r2SCAN gives Zr₃InC (#63) a calculated density of 6.94 g/cm^3, an energy relative to the most stable decomposition products of -11 meV per atom, a crystal binding energy relative to isolated atoms of 6.10 eV atom⁻¹ and a density of states at the Fermi level of 0.61 per eV per atom. r2SCAN gives Pt2MnSi (Cmcm) a computed bandgap of 0.00 eV. r2SCAN predicts that LiScO₂ (lithium scandate) (#141) has a shear modulus G of 87 GPa and a Young's modulus of 214 GPa. r2SCAN predicts that the (10-10) face of TmZr₅ (#189) has a surface energy γ of 1.58 J m-2. r2SCAN gives the (111) surface of PrEuRuH6 (F-43m) (remark: on the PrH3 side of (111), next to Pr) an Ea(H₂* dissociation, r2SCAN) of 0.89 eV, an energy barrier for dissociating gaseous H₂ on the surface (r²SCAN) of 0.783 eV and a DFT-r2SCAN transition-state energy for bond cleavage in H₂ of 0.78 eV. r²SCAN+rVV10 gives the (10-11) surface of 1T-SiTe2 (P-3m1) a surface energy γ of 0.24 J m-2. r2SCAN gives HfTaC (#119) (treated as non-magnetic) a calculated density of 13.75 g/cm^3, a crystal binding energy relative to isolated atoms of 7.92 eV atom⁻¹ and a density of states at the Fermi level of 0.564 per eV per atom. r2SCAN gives Hf₂Co₂Ga (#127) a net spin moment of 0.00 Bohr magnetons per atom. r²SCAN0 predicts that Ba16AsO15 (Im-3m) has a formation energy of -2.57 eV atom⁻¹. r²SCAN+rVV10 gives chalcopyrite-type BeSiP₂ a formation energy of -0.45 eV atom⁻¹. r2SCAN gives a dilute V impurity in Ti₉C₂N₄ (#165) a dilute heat of solution of V of 0.10 eV, a V dissolution enthalpy under solute-saturated conditions of 0.14 eV and a change in crystal volume on incorporating a single vanadium impurity of -3.0 Å^3. r2SCAN predicts that the (112) face of In₂AsP (#115) has a surface energy γ of 0.64 J m-2. r²SCAN+U predicts that Ba₁₆LaSc₇Mo₈O₄₈ (#139) has a calculated density of 6.18 g/cm^3 and an energy relative to the most stable decomposition products of 10 meV per atom. r2SCAN gives Ta₄Ge₄P (#1) (treated as non-magnetic) a mean atomic volume of 16.5 Å3/atom. r2SCAN predicts that Brᵢ in CoAl₃ (#12) has a volume occupied by a single inserted Br atom of 14.1 Å^3 and a net spin moment change of the simulation cell after inserting one bromine atom of 0.00 μB. r2SCAN gives Ra₃LaO₄ (#12) a formation energy of -2.66 eV atom⁻¹.